DFT results

We ran r²SCAN on Cu₃Mg (space group Pm3̄m, #221) and found that its K_0 is 112 GPa.

We ran r²SCAN+U on Ni₅O₈ (space group C2/m, #12) and found that its K_0 is 170 GPa.

When InNb4O6 (space group P4/mmm) is calculated with r²SCAN, the K_0 is 197 GPa.

When Sc₃Ge₂Se₃ (space group I4/mmm, #139) is calculated with GGA-PBEsol, the K_0 is 83 GPa.

We ran r²SCAN+U+rVV10 on β-titanium trichloride and found that its K_0 is 16 GPa.

We ran r²SCAN on BaBe2S3 (space group Cmcm) and found that its K_0 is 45 GPa.

When Mg2NbO2F3 (space group P2/m) is calculated with r²SCAN, the K_0 is 125 GPa.

We ran r²SCAN on InSc₂N (space group P6₃/mmc, #194) and found that its K_0 is 109 GPa.

We ran r²SCAN+U on Fe₃MnO₅ (space group Cmcm, #63) and found that its K_0 is 183 GPa.

When Sc₂SiBSe (space group P6̄m2, #187) is calculated with r²SCAN, the K_0 is 122 GPa.

We ran r²SCAN on MgAl2SiN4 (space group Pc) and found that its K_0 is 199 GPa.

We ran r²SCAN+rVV10 on monoclinic AgAsS₂ and found that its K_0 is 37 GPa.

When Hf₂BN (space group Cmcm, #63) is calculated with r²SCAN, the K_0 is 231 GPa.

We ran r²SCAN on CdZn2MoN4 (space group Pmn21) and found that its K_0 is 149 GPa.

When TmTh2Pt2AgSn3 (space group P3m1) is calculated with r²SCAN+rVV10, the K_0 is 106 GPa.

When Y₂H₃F (space group Pn3̄m, #224) is calculated with r²SCAN, the K_0 is 93 GPa.

When SnSr₃BaSeS₄ (space group P1, #1) is calculated with r²SCAN+rVV10, the K_0 is 44 GPa.

We ran r²SCAN on Ir₃RhTi₃HfGeSb₃ (space group R3m, #160) and found that its K_0 is 165 GPa.

When Zn3BeS4 (space group R3m) is calculated with r²SCAN, the K_0 is 82 GPa.

We ran GGA-PBEsol on ScAl3N4 (space group Pmn21) and found that its K_0 is 183 GPa.

We ran r²SCAN+rVV10 on Si₂CN₄ (space group Cc, #9) and found that its K_0 is 60 GPa.

We ran r²SCAN on CuMg2AlSe4 (space group I-42m) and found that its K_0 is 58 GPa.

When BeP2N4 (space group I-42d) is calculated with r²SCAN, the K_0 is 260 GPa.

When In₄GeTe₅ (space group I4/m, #87) is calculated with r²SCAN+rVV10, the K_0 is 50 GPa.

When TaHfN₂ (space group P6₃/mmc, #194) is calculated with r²SCAN, the K_0 is 316 GPa.

When CaSiTeO₆ (space group P6₃22, #182) is calculated with r²SCAN, the K_0 is 130 GPa.

When Bi2MoO6 (space group Pca21) is calculated with r²SCAN, the K_0 is 46 GPa.

We ran GGA-PBEsol on Au₆HfSc₂ (space group I4/mmm, #139) and found that its K_0 is 153 GPa.

We ran r²SCAN+rVV10 on Na2PdH4 (space group I4/mmm) and found that its K_0 is 25 GPa.

We ran r²SCAN on TcMnN (space group P6₃mc, #186) and found that its K_0 is 190 GPa.

We ran r²SCAN on Mg₄B₆O₁₂S (space group I4̄3m, #217) and found that its K_0 is 176 GPa.

We ran r²SCAN on NiMgPr₂O₆ (space group R3̄, #148) and found that its K_0 is 173 GPa.